Simulation summary

amorphous indium-zinc oxide (1:2 In:Zn), Zn atom (neighbours O at 1.83, 1.92 and 1.93 Å; nearest metal Zn at 2.78 Å; 2.28 Å from the defect) at an O vacancy (charge +2; the missing O was bonded to 1 In and 3 Zn; nearest metals Zn at 2.3 Å, In at 2.4 Å, Zn at 2.8 Å, Zn at 2.9 Å and Zn at 3.0 Å) by r2SCAN (remark: not checked against measurements; a learned potential made the glass; without the cell's charged background, about 0.2 eV higher per unit of positive charge; with the core hole its sign may differ) -> initial-state Zn 1s core-level binding energy shift relative to the Zn average in the defect-free film 1.13 eV, Zn 1s binding energy shift in the initial-state approximation, relative to the same atom without the defect 1.40 eV
polar o-HfO2 co-doped on the cation sublattice with Mg (3.12%) and Ta (6.25%), unstressed, a single quasi-random Hf29Ta2MgO64 supercell, uniform P reversal in which polar and spacer layers trade places by r2SCAN+rVV10 (remark: this method missed its lab check; real films switch at far lower fields) -> homogeneous-switching coercive field from the path's steepest slope, forward 14.7 MV/cm, homogeneous-switching coercive field from the path's steepest slope, backward 14.9 MV/cm
TiAl [P4/mmm], interstitial Br, most stable site, Br next to 2 Al and 4 Ti, host Al displaced off the lattice sites by r2SCAN (remark: run without spin, though r2SCAN would give the crystal moments; rough, from a coarse k-mesh) -> relaxation volume ΔV_rel 29.9 Å^3
GaN (gallium nitride), complex of beryllium substituting for gallium and magnesium substituting for gallium (BeGa–MgGa), charge -1, spin 1/2, about C1 symmetry, nucleus: Ga with 4 N at 1.94 to 1.96 Å, 1.96 Å from the atom with the most spin by PBEsol on HSE06 geometries -> C_Q(⁶⁹Ga) 5.51 MHz, local spin population from Voronoi analysis -0.002 electrons
C [Fd-3m], N on C's site next to Si on C's site, charge -1, Cs symmetry by HSE06 at r2SCAN's lattice -> average N–C bond length over 2 bonds to the defect N 1.378 Å, Si-N bond distance at the defect site 1.617 Å
the aqueous cleavage of the Hf-O bond of Hf(OH)3-OHf(OH)3 (a cluster model of HfO2) by HF2⁻, 2 further explicit waters, etchant at 1 mol/L, a path on which the metal first binds the new group by ωB97M-V/C-PCM//B3LYP-D4 (remark: this method missed its lab check; includes the metal's uptake of water; the metal may hold too few waters; forms with a further bridge, which can be much lower, were left out) -> Gibbs free energy of TS3 (Hf-F bond formation) relative to the separated reactants at 25 °C -145.4 kJ/mol
NiSi2 (nickel disilicide) [Fm-3m, cubic], nitrogen trapped by the nickel vacancy, N coordination: 3 Si, incl. E_f(V_Ni) vs. elemental Ni, N source: NH3, H2 released by RPBE on rescaled r2SCAN geometries (remark: not checked against measurements) -> solution energy E_sol excluding zero-point energy 3.77 eV, solution energy including r2SCAN zero-point energy 3.38 eV
Ni2Si (dinickel silicide) [Pnma, orthorhombic], iridium substituting for silicon (IrSi) by RPBE on r2SCAN geometries (remark: not checked against measurements) -> defect formation energy of dissolved Ir, chemical potentials fixed by bulk Ir and bulk Si 2.40 eV
B-Gd co-doped wurtzite AlN with 12.5% B and 12.5% Gd on the cation sites, zero pressure, single Al36B6Gd6N48 SQS realization, uniform (no nucleation or domain walls) switching through the layered hexagonal structure by PBEsol (remark: the same calculation in r2SCAN+rVV10 missed its lab check; real films switch at far lower fields) -> homogeneous-switching coercive field from the path's steepest slope, forward 52.9 MV/cm, homogeneous-switching coercive field from the path's steepest slope, backward 47.0 MV/cm
additional Ir atom in porous low-k organosilicate (SiCOH) containing two CH3 groups for every three Si, E_F at midgap by DD-PBE0 on r2SCAN geometries (remark: not checked against measurements; the glass is a bond-switching model) -> thermodynamically stable charge state 1 e
gaseous Zr(OMe)4(OMe2)⁺, doublet, cation of: (dimethyl ether)tetramethoxozirconium by ωB97X-D3(BJ) -> zero-point energy correction 6.722 eV
4H-SiC [P63mc], Al on C's site, on the quasi-cubic site of C, net spin 1 μB at charge +4 and 2 μB at charge +3 by DD-r2SCAN + one-dimensional multiphonon theory with HSE06 coupling (remark: it has rearranged away from the named sites; the spin is unsure; one vibration describes it poorly; the repulsion is overstated; such values missed their lab check badly, and real capture can be far faster) -> direct multiphonon hole capture cross-section at 300 K, charge state +3 1.1e-23 cm²
reaction Ti(N(CH3)2)3Cp(g) + 6 H2(g) → Ti(s) + 3 HCN(g) + 8 CH4(g) by ωB97M(2) with measured sublimation enthalpies (remark: the same calculation in ωB97M-V missed its lab check) -> 298 K reaction enthalpy -0.83 eV
SiO2/Al0.25Ga0.75N stack with interfaces on the polar Al0.25Ga0.75N faces, N atom (bonded to 1 Al at 1.93 Å, 1 Si at 1.97 Å and 3 Ga at 1.97 to 2.31 Å; bonded to the added Si; 3.6 Å into the Al0.25Ga0.75N from the interface at the metal face (0001) of Al0.25Ga0.75N) at a Ga dangling bond (backed by three N) with Si in place of the Ga (charge +2; 1.6 Å into the Al0.25Ga0.75N from the interface at the metal face (0001) of Al0.25Ga0.75N) in a stack by r2SCAN ΔSCF on HSE06 geometries (remark: atoms' shifts narrowly missed their lab check; one small model of the interface) -> E_B(N 1s) − ⟨E_B⟩(N 1s inside defect-free Al0.25Ga0.75N) 1.47 eV
splitting of Ge(OGeH3)(OH)2-OGeH3 (GeO2 model cluster) at the Ge–O bond by H2O2 (its O–O bond remaining unbroken) under aqueous conditions, 3 extra explicit H2O, [etchant] = 1 M, associative pathway by r2SCAN-D4/SMD//B3LYP-D4 (remark: this method missed its lab check) -> Gibbs free energy barrier at 25 °C (largest rise from the reactants or any preceding minimum) 40.3 kJ/mol, decadic logarithm of the Eyring–Polanyi rate per bond in s⁻¹ at 25 °C with etchant at 1 mol dm⁻³ 5.7
gas-phase ion-pair formation e⁻ + TiEt4 → TiEt3⁺ (rearranged) + C2H5⁻ + e⁻ by PBE0-D3(BJ)//ωB97X-D3(BJ) (remark: not checked against measurements) -> 0 K thermochemical threshold energy 8.24 eV
amorphous gallium-zinc oxide (2:1 Ga:Zn), O atom (bonded to 3 Ga; to 2 Ga and 1 Zn without the defect; 3.03 Å from the defect) at an O vacancy (charge +2; the missing O was bonded to 2 Ga and 1 Zn; nearest metals Ga at 1.9 Å, Ga at 2.2 Å, Zn at 2.5 Å, Ga at 3.4 Å and Ga at 3.5 Å) by HSE06 on r2SCAN geometries (remark: such values missed their lab check; a learned potential made the glass) -> C_Q(¹⁷O) 5.15 MHz
amorphous In-Ga-Zn oxide (In:Ga:Zn = 5:1:6), In atom (bonded to 5 O at 2.03 to 2.48 Å), defect-free, quenched sample 7 by r2SCAN (remark: such values missed their lab check, which had only other elements; a learned potential made the glass) -> ¹¹⁵In NMR quadrupolar coupling parameter C_Q 303 MHz, asymmetry parameter of the nuclear quadrupole interaction 0.53
TeO2 in non-crystalline form, reaction Te-O + HF → Te-F + H-O of one molecule with one Te-O bond, molecule alongside, prior to cleavage of one 1.89 Å bond chosen for its low-lying saddle point, between the attacked Te (bonded to 4 O) and the leaving O (bonded to 2 Te, angle at O 107°) by r2SCAN+rVV10 (remark: a learned potential made the glass) -> attacked-Te Bader charge 2.36 e, Bader effective charge of the departing O atom -1.13 e, QTAIM charge of the molecule's F atom -0.80 e, net Bader charge on the transferring H 0.69 e
β-Si3N4 (0001) surface with NH2 and NH densities of 6.0 and 6.0 nm⁻², respectively, reaction Fe(CO)5 → Fe(CO)4* + CO (neutral ligand's displacement), 1.50 nm² surface cell by r2SCAN+rVV10 (remark: not checked against measurements) -> binding energy before reaction (negative if bound) -0.44 eV, energy of reaction between isolated reactants and isolated products 0.57 eV, overall reaction energy at the best site found, separated reactants to separated products 0.38 eV, ΔE_rxn from the separated reactants to the adsorbed products, prior to desorption 0.49 eV, energy of desorption of the gaseous product 0.08 eV
gallium-substituted rock-salt MgO with 2 Mg vacancies, 4 Ga for Mg per 16 formula units, most stable of the configurations tested, unstressed C2/m structure by r2SCAN+rVV10 (remark: not checked against measurements) -> normalised weight w_O at the valence band edge 0.95
amorphous indium-zinc oxide (5:1 In:Zn), In atom (bonded to 6 O; 3.77 Å from the defect) (the higher in coupling of 2 such) at an O vacancy holding two H (charge 0; as two H on metals; the missing O was bonded to 2 In and 1 Zn; nearest metals Zn at 2.0 Å, In at 2.2 Å, In at 2.5 Å, Zn at 2.7 Å and In at 3.5 Å) by HSE06 on r2SCAN geometries (remark: such values missed their lab check, which had only other elements; a learned potential made the glass; includes a lasting rearrangement of the glass) -> ¹¹⁵In NMR quadrupolar coupling parameter C_Q 282 MHz
BN (boron nitride) [F-43m, cubic], B primary knock-on atom (PKA), primary knock-on atom with 4 bonds to N, directed along [-1 0.15 0.55], 46° from head-on with a bonded neighbor, aimed 0.7 Å wide of the N atom 2.9 Å ahead, 184-atom system at 0 K by r2SCAN molecular dynamics (remark: not checked against measurements) -> TDE for any surviving defect 93.0 eV, threshold displacement energy for Frenkel pair formation (not necessarily involving the struck atom) 93.0 eV
the reactant complex of the gas-phase ligand exchange InF3 + SiCl4 → InClF2 + SiCl3F, singlet by PBE0-D3(BJ)//ωB97X-D3(BJ) (remark: not checked against measurements) -> enthalpy at 298 K with respect to the infinitely separated reactants -35.5 kJ/mol